Formula & Symmetry & Case & Functional & Density of states within about 0.4 eV of the Fermi energy [states/eV per atom] \\
\hline
Ga6Al2N7P & P3m1 & As substituting for N (site 3 of 7), 3.57% As & PBEsol & 0.046 \\
Pd$_{8}$Sr$_{3}$Y & Cm & neutral $\mathrm{V_{Pd}}$ (site 3 of 4), 36 atoms per supercell & PBEsol & 0.508 \\